With r2SCAN+rVV10, we obtain for the band of the O-H stretch of weakly hydrogen-bonded OH bonded to Si (one mode per cell) at the reacting site before the step Hf-O-H* + ZnEt2 → Hf-O-ZnEt* + C2H6 (earlier: HfCl4 binds at O-H and loses Cl as HCl, then H2O replaces the grafted group's Cl with OH, releasing HCl (three times)) on low-cristobalite SiO₂(101) (single-silanol coverage: 4.9 nm⁻²) (1.6 nm² per periodic cell) (remark: such values missed their lab check in r2SCAN+rVV10) a harmonic wavenumber of 3777 cm-1 and a harmonic wavenumber with D in place of H of 2751 cm-1.
Calculations on the band of the N-H stretch of hydrogen-bonded NH2 bonded to Si (the lower in wavenumber of 2 such; one mode per cell) at the reacting site before the step N-H* + N-Hf(NH2)3* → (N)2Hf(NH2)2* + NH3 (earlier: HfCl4 binds at N-H and loses Cl as HCl, then NH3 replaces the grafted group's Cl with NH2, releasing HCl (three times)) on β-Si₃N₄(0001) surface terminated with 6.0 NH₂ and 6.0 NH per nm² (1.5 nm² per periodic cell) with GGA-PBEsol (remark: such values missed their lab check in r2SCAN+rVV10) yield a harmonic wavenumber of 3041 cm-1.
Calculations on the carbon interstitial neighboring a tin substitutional (Cᵢ–Sn_Si) in diamond cubic silicon (charge -1, Cs symmetry, local vibrational mode: the highest of 4 found about its light atoms) with r²SCAN (remark: the defect has a further local mode, which wasn't calculated) yield a harmonic wavenumber of 1035 cm-1, a harmonic wavenumber (64-site cell, one k-point) of 1055 cm-1 and a harmonic wavenumber (¹³C in place of ¹²C at the defect's C) of 1001 cm-1.
With GGA-PBEsol, we obtain for the band of the antisymmetric deformation of CH3 bonded to three Mo (2 modes per cell) at the reacting site before the step Me* + H* → CH4 (earlier: CH4 dissociates at a bond to H) on bare (110)-oriented Mo (1.1 nm² per periodic cell) (remark: such values missed their lab check in r2SCAN+rVV10) a harmonic wavenumber (intensity-weighted mean) of 1234 cm-1.
Calculations on the band of the antisymmetric C-H stretch of CH3 bonded to C (6 modes per cell) at the reacting site after the step O-H* + Si(OEt)4 → O-Si(OEt)3* + EtOH on amorphous InGaZnO₄ with a surface OH density of 6.9 nm⁻² (1.2 nm² per periodic cell) with r2SCAN+rVV10 (remark: such values missed their lab check in r2SCAN+rVV10; one small patch, and a learned potential made the glass; the product may have lower forms) yield a harmonic wavenumber (intensity-weighted mean) of 3091 cm-1, an anharmonic wavenumber (Morse estimate) of 2963 cm-1 and a harmonic wavenumber with D in place of H of 2290 cm-1.
With r²SCAN, we obtain for the hydrogen interstitial neighboring a substitutional lanthanum impurity at the hafnium site (Hᵢ–La_Hf) in hafnia (HfO₂) in #29 (charge -2, C1 symmetry, local vibrational mode: the 3rd highest of 3) a harmonic wavenumber of 1155 cm-1, a harmonic wavenumber (D in place of the defect's H) of 856 cm-1 and a harmonic wavenumber (¹⁸O in place of ¹⁶O at an O 2.21 Å from the defect's H) of 1153 cm-1.
With GGA-PBEsol, we obtain for the band of the Hf-O stretch of O bonded to two Al and Hf (mixed with the Al-O stretch of O bonded to two Al and Hf; one mode per cell) at the reacting site after the step O-H* + HfCl4 → O-HfCl3* + HCl on hydroxylated α-Al₂O₃(0001) slab bearing 15.3 bridging OH per square nanometer of surface (1.4 nm² per periodic cell) (remark: such values missed their lab check in r2SCAN+rVV10; the product may have lower forms) a harmonic wavenumber of 740 cm-1.